Simulation summary

Formula, Symmetry, Functional, Shortest interatomic distance involving Au [angstrom]
rubidium potassium gold arsenide RbKAuAs, "P21/m, no. 11", r2SCAN, 2.504